* BaIn2O4 [I41/amd], on the lattice of BaAu2O4: r²SCAN (remark: without LO-TO splitting) top zone-centre optical mode 618 cm^-1
* YZrAs [P4/nmm]: GGA-PBEsol lowest optical phonon frequency at Γ (imaginary shown as negative) 114.4 cm^-1, ρph(300 K) in the ab plane 32.72 μΩ cm, 300 K lattice-scattering resistivity along c 109.3 μΩ cm, λ 0.434, electronic mean free path at T = 300 K 3.505 nm
* SrMgCdN2 [I4mm], lattice fixed to that of SrMgZnN2: MACE-MPA-0 (machine-learned potential) lowest optical phonon frequency at Γ (imaginary shown as negative) -235.8 cm^-1
* Ag2SbS3 [Imm2]: HSEsol (remark: doubtful: it relaxed to a cell whose proportions differ from the given one's by over 8%) mean atomic volume 23.6 Å3/atom
* ZrTe2 [R-3m], -0.5% (0001) biaxial strain: r2SCAN+rVV10 electronic DOS in a window of about ±0.2 eV centered on the Fermi energy 0.228 states/eV per atom, average band velocity magnitude at EF 4.461 10⁵ m/s, E_strained − E_unstrained 0.510 meV per atom, average in-plane stress (tensile positive) -0.429 GPa
* In3AsSb2 [I-4m2]: OFR2 mean atomic volume 32.2 Å3/atom
* WCu3Al4 [Cmmm]: HSE mean atomic volume 13.7 Å3/atom
* Ag2CuAsTe4 [I-4], +2% biaxial strain in (110), no Poisson relaxation: PET-OMAD-S (machine-learned potential) lowest optical phonon frequency at Γ (imaginary shown as negative) 27.54 cm^-1